{"formula": "ordered WSe₁.₇₅Te₀.₂₅", "sg": "#156", "case": "-1.2% (0001) biaxial strain", "xc": "PBE+D3(BJ)", "strain perpendicular to the (0001) plane [%]": 0.477}
{"formula": "LuMo₆S₈", "sg": "#148", "case": "+1.2% (0001) biaxial strain", "xc": "LDA", "strain perpendicular to the (0001) plane [%]": -0.720}
{"formula": "Be₂YNbSi₂", "sg": "#164", "case": "+2% (0001) biaxial strain", "xc": "GGA-PBEsol", "strain perpendicular to the (0001) plane [%]": -1.399}
{"formula": "LaGa2", "sg": "P6/mmm", "case": "+1% biaxial strain in the (0001) plane", "xc": "GGA-PBEsol", "strain perpendicular to the (0001) plane [%]": -0.784}
{"formula": "NbWS₂Se₂", "sg": "#187", "case": "+2% (0001) biaxial strain", "xc": "PBE+D3(BJ)", "strain perpendicular to the (0001) plane [%]": -0.639}
{"formula": "Ge2As2STe4", "sg": "R3m", "case": "+1% biaxial strain in the (0001) plane", "xc": "rev-vdW-DF2", "strain perpendicular to the (0001) plane [%]": -0.952}
{"formula": "ZnSnO₃", "sg": "#161", "case": "-2.4% (0001) biaxial strain", "xc": "GGA-PBE", "strain perpendicular to the (0001) plane [%]": 2.275}
{"formula": "ordered Ta₀.₅Nb₀.₅N", "sg": "#164", "case": "-1.2% (0001) biaxial strain", "xc": "GGA-PBE", "strain perpendicular to the (0001) plane [%]": 0.619}